| Formula | Symmetry | Functional | Result |
|---|---|---|---|
| HfZr8 | P6/mmm | r2SCAN meta-GGA | shear modulus 53.9 GPa; Young's modulus 137 GPa; Poisson ratio 0.27; density 7.29 g/cm³; hydrostatic bulk modulus 99.4 GPa; universal anisotropy index 0.29 |
| HfSiTe | P4/nmm | r2SCAN+rVV10 | colour CIELAB (L*) 66; colour CIELAB (a*) 2; colour CIELAB (b*) -6; colour CIELAB (C*) 6 |